DFT results

beta-Ga2O3, oxygen-silicon pair (O_{i}–Si_{Ga}), charge -1, on the Ga site with 4 O at 1.84 to 1.87 Å, atom: O with 1 Si at 1.70 Å, 2 Ga at 1.90 to 2.02 Å and 1 O at 2.22 Å, part of the defect
functional: HSE06 ΔSCF on r2SCAN geometries
remark: such values missed their lab check
O 1s binding energy minus its site-averaged value in the defect-free lattice: -1.87 eV

HfSiO4 (space group I41/amd), Sb on Hf's site, charge -1, atom: O with 1 Si at 1.61 Å, 1 Hf at 2.16 Å and 1 Sb at 2.24 Å, 2.2 Å from the defect
functional: r2SCAN ΔSCF
remark: such values missed their lab check
O 1s core-level shift relative to the perfect crystal: -0.76 eV
O 1s initial-state CLS vs. defect-free bulk: -0.60 eV
core-hole screening component of the oxygen 1s XPS chemical shift vs. the defect-free crystal: -0.16 eV

SiO2/Si(111) stack, O atom (bonded to 2 Si at 1.63 to 1.67 Å with an angle of 138°; 3.7 Å from the defect's centre; 0.8 Å into the amorphous SiO2 from the interface) at a Si dangling bond (backed by three Si, a centre of the Pb family) (charge -1; 0.4 Å into the Si from the interface) in a stack
functional: r2SCAN ΔSCF on HSE06 geometries
remark: atoms' shifts narrowly missed their lab check; one small model of the interface
O 1s binding energy shift with respect to the same atom without the defect: -0.46 eV

amorphous 3:1:1 indium-gallium-zinc oxide, O atom (neighbours In at 2.12 Å (which has 6 O), In at 2.14 Å (6 O), In at 2.18 Å (5 O), In at 2.28 Å (4 O); 3.66 Å from the defect) at an O vacancy (charge 0; the missing O was bonded to 3 In; nearest metals In at 1.7 Å, In at 2.0 Å, In at 2.6 Å, Zn at 3.3 Å and In at 3.6 Å)
functional: r2SCAN ΔSCF
remark: not checked against measurements; a learned potential made the glass
oxygen 1s core-level binding energy minus its mean value in the film without defects: -0.42 eV

am-SiO2 with a surface OH concentration of 4.1 per nm², O atom (in a molecule with no bond to the surface; bonded to C and Si; accepting an H bond from O) of intact adsorbed (3-aminopropyl)triethoxysilane, at a coverage of 0.69/nm²
functional: HSE06 ΔSCF on r2SCAN+rVV10 geometries
remark: not checked against measurements; one small patch, and a learned potential made the glass; the surface is metastable, as it has a lower form
core-level O 1s binding-energy shift (relative to O bonded to C and Si in gaseous APTES): 0.96 eV

orthorhombic Hf0.5Zr0.5O2(100) on amorphous Al2O3, O atom (bonded to 2 Al at 1.77 to 1.93 Å and 1 Zr at 2.15 Å; 2.4 Å from the defect's centre; 1.0 Å into the amorphous Al2O3 from the interface) at interstitial H (charge -1; 2.3 Å into the amorphous Al2O3 from the interface) in a stack
functional: PBEsol ΔSCF on HSE06 geometries
remark: atoms' shifts narrowly missed their lab check; one small model of the interface; the alloy is an ordered stand-in; includes a wider rearrangement of the stack; atoms move off their sites
O 1s binding energy shift with respect to the same atom without the defect: -0.15 eV
contribution of initial-state effects to the oxygen 1s XPS shift compared with the same atom without the defect: -0.15 eV
core-hole screening contribution to the O 1s shift with respect to the same atom in the absence of the defect: 0.00 eV

hydroxylated monoclinic HfO2(-111), with 2.3 terminal OH and 2.3 bridging OH per nm², O atom (bonded to C and Si; accepting an H bond from O) of intact adsorbed (3-aminopropyl)triethoxysilane, coverage 0.76 per nm²
functional: PBEsol ΔSCF on r2SCAN+rVV10 geometries
remark: not checked against measurements; partly dissociated, with a bond stretched by over 18%; a bond of the surface opens
core-level O 1s binding-energy shift (relative to O bonded to C and Si in gaseous APTES): -0.37 eV

indium zinc oxide (amorphous, 2 In per 1 Zn), O atom (of a hydroxyl; neighbours In at 2.13 Å (which has 6 O), In at 2.22 Å (6 O); H at 0.991 Å; 0.99 Å from the defect) at interstitial H (charge -1; as a hydroxyl; nearest metals In at 2.6 Å, Zn at 2.7 Å, In at 2.7 Å, In at 2.7 Å and Zn at 2.8 Å)
functional: r2SCAN ΔSCF
remark: a learned potential made the glass; it may ionize in a larger cell; metals trap two of the electrons, and in HSE06 such forms are almost never as stable as charge +1; without the cell's charged background, about 0.2 eV higher per unit of positive charge
oxygen 1s core-level binding energy minus its mean value in the film without defects: 0.58 eV

wurtzite ZnO (space group P63mc), interstitial H, charge +1, atom: O with 1 H at 0.97 Å and 3 Zn at 2.05 Å, 1.0 Å from the defect
functional: HSE06 ΔSCF on r2SCAN geometries
remark: such values missed their lab check; r2SCAN's shift here is over 25% off that measured for like bonds
O 1s core-level shift relative to the perfect crystal: 2.50 eV

amorphous InGaZnO4, O atom (of a hydroxyl; neighbours In at 2.19 Å (which has 6 O), In at 2.27 Å (5 O); H at 0.981 Å; 0.98 Å from the defect) at interstitial H (charge -1; as a hydroxyl; nearest metals Ga at 2.4 Å, In at 2.5 Å, In at 2.7 Å, In at 2.9 Å and In at 3.1 Å)
functional: HSE06 ΔSCF on r2SCAN geometries
remark: a learned potential made the glass; metals trap two of the electrons, and in HSE06 such forms are almost never as stable as charge +1; includes a lasting rearrangement of the glass; without the cell's charged background, about 0.2 eV higher per unit of positive charge
oxygen 1s core-level binding energy minus its mean value in the film without defects: 1.02 eV

Al2O3/Al0.25Ga0.75N(0001), O atom (bonded to 3 Al at 1.74 to 1.97 Å; 1.1 Å from the defect's centre; 4.7 Å into the amorphous Al2O3 from the interface at the N face (000-1) of Al0.25Ga0.75N) at an O vacancy (charge +2; 3.9 Å into the amorphous Al2O3 from the interface at the N face (000-1) of Al0.25Ga0.75N) in a stack
functional: HSE06 ΔSCF
remark: atoms' shifts narrowly missed their lab check; one small model of the interface; the glass has partly ordered; includes a wider rearrangement of the stack; atoms move off their sites
ΔE_B(O 1s) referenced to the average line position inside the a-Al2O3 layer without the defect: 1.18 eV

cation-terminated In0.5Ga0.5As(001)/Al2O3 heterostructure, O atom (bonded to 4 Al at 1.80 to 2.08 Å; 4.2 Å from the defect's centre; 4.2 Å into the amorphous Al2O3 from the interface) at an O vacancy (charge +2; 3.3 Å into the amorphous Al2O3 from the interface) in a stack
functional: PBEsol ΔSCF on HSE06 geometries
remark: atoms' shifts narrowly missed their lab check; one small model of the interface; the alloy is an ordered stand-in
ΔE_B(O 1s) referenced to the average line position inside the a-Al2O3 layer without the defect: 1.41 eV
ΔE_init(O 1s) relative to the mean binding energy inside defect-free a-Al2O3: 1.54 eV
ΔBE(O 1s), final-state component, w.r.t. avg. BE inside defect-free a-Al2O3: -0.13 eV

amorphous In-Ga-Zn oxide (In:Ga:Zn = 3:2:1), O atom (neighbours Ga at 1.92 Å (which has 3 O), In at 2.13 Å (6 O), In at 2.16 Å (5 O); 3.0 Å from the defect) at an O vacancy (charge 0; the missing O was bonded to 3 In and 1 Ga; nearest metals Ga at 1.4 Å, In at 1.8 Å, In at 2.3 Å, In at 2.9 Å and Ga at 3.7 Å)
functional: HSE06 ΔSCF on r2SCAN geometries
remark: not checked against measurements; a learned potential made the glass; the structure isn't a minimum in HSE06
oxygen 1s core-level binding energy minus its mean value in the film without defects: -0.20 eV

bare NiAl (110) substrate, O atom (bonded to C and Si, and to Al of the surface; O-C 1.45 Å, O-Si 1.74 Å, O-surface Al 2.07 Å) of intact adsorbed Si(OEt)4, at a coverage of 1.08/nm²
functional: RPBE ΔSCF on r2SCAN+rVV10 geometries
remark: not checked against measurements; partly dissociated, with a bond stretched by over 18%
core-level O 1s binding-energy shift (relative to O bonded to C and Si in gaseous Si(OEt)4, after adding the adsorbate-free surface's work function): -0.34 eV

bixbyite In2O3 (space group Ia-3), interstitial H next to interstitial O, charge +1, atom: O with 1 H at 1.03 Å, 4 In at 2.23 to 2.41 Å and 1 O at 2.42 Å, 1.0 Å from the defect
functional: r2SCAN ΔSCF
remark: such values missed their lab check
O 1s core-level shift relative to the perfect crystal: 1.79 eV
O 1s initial-state CLS vs. defect-free bulk: 1.24 eV
core-hole screening component of the oxygen 1s XPS chemical shift vs. the defect-free crystal: 0.55 eV

amorphous 2:2:1 indium-gallium-zinc oxide, O atom (neighbours Ga at 1.89 Å (which has 4 O), In at 2.13 Å (5 O), In at 2.27 Å (5 O), In at 2.32 Å (5 O)), melt-quench model no. 7, without defects
functional: r2SCAN ΔSCF
remark: not checked against measurements; a learned potential made the glass
oxygen 1s core-level binding energy minus its mean value in the film without defects: 0.34 eV

gallium zinc oxide (amorphous, 5 Ga per 1 Zn), O atom (of those within 4 Å) whose 1s level changes most at interstitial H (charge -1)
functional: r2SCAN ΔSCF
remark: not checked against measurements; a learned potential made the glass; without the cell's charged background, about 0.2 eV higher per unit of positive charge; some sites include a lasting rearrangement of the glass; most sites probably have a lower form
avg. ΔBE(O 1s) (8 sites, vs. mean O BE of the defect-free film): -0.60 eV
O 1s chemical shift with respect to the average O 1s binding energy in the defect-free film, lowest of 8 sites: -0.97 eV
shift in O 1s core-electron binding energy (ΔCEBE) from the O average of the film without defects, maximum of 8 sites: -0.20 eV
chemical shift of the O 1s binding energy with respect to its average in the defect-free film, averaged over the 3 O atoms bound to 2 Ga and 1 Zn: -0.82 eV
average O 1s binding energy shift of the 5 O atoms coordinated by 3 Ga, with respect to the O average in the defect-free film: -0.47 eV

a-Al2O3/a-InGaZn4O7 stack, O atom (bonded to 1 Al at 1.78 Å, 1 Ga at 1.84 Å and 1 Zn at 2.03 Å; 3.4 Å from the defect's centre; 1.2 Å into the amorphous InGaZn4O7 from the interface) at an O vacancy with added NH (charge 0; at the interface) in a stack
functional: PBEsol ΔSCF on HSE06 geometries
remark: atoms' shifts narrowly missed their lab check; one small model of the interface; includes a wider rearrangement of the stack; atoms move off their sites
ΔE_B(O 1s) referenced to the average line position inside the a-InGaZn4O7 layer without the defect: -0.15 eV
ΔE_init(O 1s) relative to the mean binding energy inside defect-free a-InGaZn4O7: -0.80 eV
ΔBE(O 1s), final-state component, w.r.t. avg. BE inside defect-free a-InGaZn4O7: 0.65 eV

amorphous In-Zn oxide (In:Zn = 5:1), O atom (neighbours In at 2.12 Å (which has 6 O), In at 2.15 Å (5 O), In at 2.16 Å (6 O), In at 2.22 Å (6 O)), defect-free, quenched sample 1
functional: LAK ΔSCF on r2SCAN geometries
remark: not checked against measurements; a learned potential made the glass
oxygen 1s core-level binding energy minus its mean value in the film without defects: 0.26 eV

amorphous 1:3:6 indium-gallium-zinc oxide, O atom (neighbours Ga at 1.82 Å (which has 4 O), Zn at 1.87 Å (4 O), Zn at 1.90 Å (4 O); 2.68 Å from the defect) at interstitial H (charge -1; as H on metal; nearest metals Zn at 1.6 Å, Zn at 1.6 Å, In at 2.7 Å, Zn at 3.1 Å and Zn at 3.2 Å)
functional: r2SCAN ΔSCF
remark: not checked against measurements; a learned potential made the glass; usually not the lowest form at this charge; includes a lasting rearrangement of the glass; without the cell's charged background, about 0.2 eV higher per unit of positive charge
oxygen 1s core-level binding energy minus its mean value in the film without defects: -0.58 eV

rutile GeO2 (space group P42/mnm), As on Ge's site next to a vacancy of Ge, charge -3, atom: O with 1 As at 1.71 Å and 1 Ge at 1.81 Å, 1.7 Å from the defect
functional: PBEsol ΔSCF on r2SCAN geometries
remark: such values missed their lab check
O 1s core-level shift relative to the perfect crystal: -1.74 eV

SiO2/strained-Si0.5Ge0.5(001) (in-plane lattice constant of Si), O atom (bonded to 2 Si at 1.64 to 1.65 Å with an angle of 142°; 0.4 Å into the Si0.5Ge0.5 from the interface) in a stack
functional: HSE06 ΔSCF
remark: atoms' shifts narrowly missed their lab check; one small model of the interface; the alloy is an ordered stand-in; includes this model's interface dipole
O 1s CLS vs. mean BE inside a-SiO2: -1.39 eV

amorphous 4:2:3 indium-gallium-zinc oxide, O atom (neighbours Ga at 1.83 Å (which has 4 O), Zn at 2.11 Å (5 O), In at 2.18 Å (5 O), In at 2.32 Å (5 O); 3.04 Å from the defect) at an O vacancy holding one H (charge -1; as H on metal; the missing O was bonded to 2 In and 1 Zn; nearest metals In at 1.7 Å, In at 2.1 Å, Zn at 2.1 Å, In at 3.4 Å and In at 3.5 Å)
functional: LAK ΔSCF on r2SCAN geometries
remark: not checked against measurements; a learned potential made the glass; metals trap two of the electrons, and in HSE06 such forms are almost never as stable as charge +1; without the cell's charged background, about 0.2 eV higher per unit of positive charge
oxygen 1s core-level binding energy minus its mean value in the film without defects: -0.23 eV

4H-SiC/SiO2 heterostructure formed on the polar faces, O atom (bonded to 2 Si at 1.61 to 1.67 Å with an angle of 118°; 1.7 Å from the defect's centre; 3.0 Å into the amorphous SiO2 from the interface at the Si face (0001) of 4H-SiC) at a Si dangling bond (backed by three O) (charge 0; spin moment 1 μB; 4.6 Å into the amorphous SiO2 from the interface at the Si face (0001) of 4H-SiC) in a stack
functional: PBEsol ΔSCF on HSE06 geometries
remark: atoms' shifts narrowly missed their lab check; one small model of the interface; the mean of any spin-split line
ΔE_B(O 1s) referenced to the average line position inside the a-SiO2 layer without the defect: -0.34 eV

a-HfO2/a-Al2O3 stack, O atom (bonded to 3 Al at 1.78 to 2.01 Å and 1 Hf at 2.66 Å; 2.4 Å from the defect's centre; 1.5 Å into the amorphous Al2O3 from the interface) at an O vacancy (charge 0; 0.3 Å into the amorphous Al2O3 from the interface) in a stack
functional: r2SCAN ΔSCF on HSE06 geometries
remark: atoms' shifts narrowly missed their lab check; one small model of the interface; the band offset between the layers probably has the wrong sign
ΔE_B(O 1s) referenced to the average line position inside the a-HfO2 layer without the defect: 1.08 eV

gallium zinc oxide (amorphous, 1 Ga per 5 Zn), O atom (of a hydroxyl; neighbours Zn at 2.05 Å (which has 4 O), Zn at 2.06 Å (3 O), Zn at 2.22 Å (4 O); H at 0.975 Å; 0.98 Å from the defect) at an O vacancy holding two H (charge +2; as one H on metal and a hydroxyl; the missing O was bonded to 4 Zn; nearest metals Zn at 2.1 Å, Zn at 2.2 Å, Zn at 2.3 Å, Zn at 2.8 Å and Zn at 3.7 Å)
functional: LAK ΔSCF on r2SCAN geometries
remark: a learned potential made the glass; without the cell's charged background, about 0.2 eV higher per unit of positive charge
oxygen 1s core-level binding energy minus its mean value in the film without defects: 1.72 eV

amorphous 1:3:2 indium-gallium-zinc oxide, O atom (neighbours Ga at 1.92 Å (which has 4 O), Ga at 1.94 Å (4 O), Zn at 2.00 Å (4 O), In at 2.27 Å (5 O); 2.62 Å from the defect) at an O vacancy holding one H (charge +1; as H on metal; the missing O was bonded to 2 In, 1 Ga and 1 Zn; nearest metals Ga at 1.7 Å, In at 2.1 Å, In at 2.6 Å, Zn at 2.6 Å and Ga at 3.7 Å)
functional: LAK ΔSCF on r2SCAN geometries
remark: not checked against measurements; a learned potential made the glass; without the cell's charged background, about 0.2 eV higher per unit of positive charge
oxygen 1s core-level binding energy minus its mean value in the film without defects: 1.02 eV

amorphous In-Zn oxide (In:Zn = 1:2), O atom (neighbours In at 2.11 Å (which has 5 O), In at 2.14 Å (6 O), In at 2.14 Å (6 O), In at 2.27 Å (5 O)), defect-free, quenched sample 2
functional: LAK ΔSCF on r2SCAN geometries
remark: not checked against measurements; a learned potential made the glass
oxygen 1s core-level binding energy minus its mean value in the film without defects: 0.16 eV

monoclinic HfO4Zr (space group Pc), vacancy-nitrogen pair (Vac_{O}–N_{O}), polar orthorhombic phase, Hf and Zr in alternate (001) planes, charge +3, on the O site with 2 Hf at 2.04 to 2.14 Å and 1 Zr at 2.17 Å and the O site with 2 Zr at 2.03 to 2.16 Å and 1 Hf at 2.13 Å, atom: O with 1 N at 1.51 Å, 1 Hf at 2.15 Å and 2 Zr at 2.18 to 2.23 Å, 1.5 Å from the defect
functional: PBEsol ΔSCF on r2SCAN geometries
remark: such values missed their lab check
ΔE_B(O 1s) relative to the same site in the perfect lattice: 2.66 eV
O 1s binding energy minus its site-averaged value in the defect-free lattice: 2.44 eV

2H-Se2W, hydrogen-oxygen pair (H_{i}–O_{Se}), 2H polytype, at the measured lattice, charge -1, atom: O with 1 H at 1.00 Å and 3 W at 2.21 Å, part of the defect
functional: HSE06 ΔSCF on r2SCAN geometries
remark: such values missed their lab check
O 1s binding energy minus that of oxygen substituting for selenium in charge state 0: 1.05 eV

gallium zinc oxide (amorphous, 1 Ga per 1 Zn), O atom (neighbours Ga at 1.83 Å (which has 4 O), Ga at 1.83 Å (4 O), Zn at 2.05 Å (5 O)), melt-quench model no. 1, without defects
functional: LAK ΔSCF on r2SCAN geometries
remark: not checked against measurements; a learned potential made the glass
oxygen 1s core-level binding energy minus its mean value in the film without defects: 0.09 eV

alpha-Al2O3 (space group R-3c), vacancy-carbon pair (Vac_{Al}–C_{Al}), charge -2, atom: O with 3 Al at 1.76 to 1.85 Å, 2.0 Å from the defect
functional: PBEsol ΔSCF on r2SCAN geometries
remark: such values missed their lab check
O 1s core-level shift relative to the perfect crystal: -1.86 eV